| Formula | Case | Method | Remark | Result |
|---|---|---|---|---|
| 4H-silicon carbide | substitutional Pd on the Si site, 4H, Si(h) site, q = +2 | DFT-PBEsol | from a small supercell, whose images affect the defect strongly | minimum principal value of the onsite force-constant tensor Φii of the palladium atom 15.9 eV/Å²; on-site IFC of Pd (intermediate axis) 16.1 eV/Å²; largest eigenvalue of the on-site force-constant matrix of Pd 16.1 eV/Å² |
| ordinary Hf–O bond near the interface between the HfO₂ film and the In-terminated InP(001) surface | 3.0 Å into the amorphous HfO2 from interface 1, the upper cation-terminated (001) face of InP against HfO2, total charge 0, reaction: Hf-O + H2 → Hf-H + H-O | DFT (r2SCAN) | one path at one site in one model; the bonds that change differ from those named; not checked against measurements | forward activation energy 0.51 eV; reverse energy barrier 0.43 eV; energy difference between final and initial states, E_f − Ei 0.07 eV |